Within r²SCAN, Ni9MoTi2 in P4/mmm is found to have a mean atoms-in-molecules (AIM) charge on Ti of 1.46 e, a mean atoms-in-molecules (AIM) charge on Mo of 0.69 e and a mean atoms-in-molecules (AIM) charge on Ni of -0.40 e.
Within r²SCAN, monoclinic BiBaO3 in C2/m is found to have a computed smallest direct gap including spin–orbit coupling (SOC) of 1.22 eV.
Pd4CaBa2Ge3 in P-4m2 was studied in r²SCAN, where its minimum palladium–germanium bond distance d_min equals 2.56 Å, its minimum calcium–palladium bond distance d_min equals 2.81 Å and its minimum barium–palladium bond distance d_min equals 3.40 Å.
Within r²SCAN, CoRhIr2 in C2/m is found to have a DOS at EF with SOC of 0.96 per eV per atom and a cohesive energy with SOC of 5.67 eV atom⁻¹.
Within r²SCAN+U, FeZnCa2Si4O12 in C2 is found to have an average electron effective mass of 0.44 m₀.
Cs2CuVS4 in Fddd was studied in r²SCAN+rVV10, where its a-axis hole mass mh,a equals 0.91 m₀, its m*h,b equals 5.0 m₀ and its hole effective mass along the c axis equals 43 m₀.
Rb6CaCl8 in R-3 was studied in r²SCAN+rVV10, where its density of states effective mass for electrons equals 0.48 m₀, its conduction-band effective DOS at 300 K equals 8.2e+18 cm^-3, its energy difference between the first and second conduction bands equals 1.20 eV, its hole effective mass equals 16 m₀, its m*_DOS,h equals 20 m₀ and its effective density of states for holes at T = 300 K equals 2.3e+21 cm^-3.
SbPS4 in P-1 was studied in r²SCAN+rVV10, where its mh at 6° to [100] equals 1.7 m₀, its mh* (7° from b*) equals 6.6 m₀ and its effective hole mass along a direction tilted 4° from the c axis equals 17 m₀.
BaPd4Si12 in Im-3 was studied in r²SCAN, where its formation energy per atom equals -0.2 eV atom⁻¹.
C4H6N8O8 in P2_1 was studied in HSE, where its computed minimum direct band gap equals 5.32 eV and its computed band gap in the presence of spin-orbit coupling equals 5.31 eV.
Mg(BF4)3 in P63/m was studied in r²SCAN+rVV10, where its bulk resistivity times mean free path along the axis where the product is largest equals 815 ×10⁻¹⁶ Ω m² and its transport spin polarisation equals -100 %.
GaLaTeO6 in P-31c was studied in r²SCAN, where its La 5d electron count per atom (filled states) equals 1.0, its occupied La 5d band center relative to the valence band maximum equals -2.48 eV, its La 4f electron count per atom (filled states) equals 0.2, its occupied La 4f band center relative to the valence band maximum equals -1.35 eV, its Ga 4s electron count per atom (filled states) equals 0.5 and its occupied Ga 4s band center relative to the valence band maximum equals -5.26 eV.
Within r²SCAN, FeRh3Zn2 in P4/mmm is found to have a N(EF) of 0.28 per eV per atom.
PtPdCa3 in P2_1/c was studied in r²SCAN, where its DOS at EF with SOC equals 0.37 per eV per atom.
alpha-Zr2N2S was studied in r²SCAN, where its ∂Eg/∂p equals 1.9 meV/GPa, its computed volume deformation potential of the band gap aV equals -0.32 eV, its computed change in the smallest direct energy gap per unit volumetric strain equals -0.81 eV and its bulk modulus of elasticity equals 168 GPa.
AlGaFe2 in Pmmm was studied in r²SCAN, where its Fe 3d electron count per atom (filled states) equals 6.8, its normalized first moment of the occupied Fe 3d projected density of states about EF equals -2.67 eV, its Ga 4s electron count per atom (filled states) equals 1.1, its normalized first moment of the occupied Ga 4s projected density of states about EF equals -7.56 eV, its Ga 4p electron count per atom (filled states) equals 2.5 and its normalized first moment of the occupied Ga 4p projected density of states about EF equals -4.26 eV.